First-principles data

| Crystal | Case | Method | Remark | Silicon vacancy formation energy [eV] | Si self-interstitial atom formation energy [eV] |
|---|---|---|---|---|---|
| Si self-diffusion along the Σ3 (112)[1-10] symmetric tilt grain boundary in diamond-cubic Si | charge 0 | DFT-PBEsol | not checked against measurements | 2.91 | 1.97 |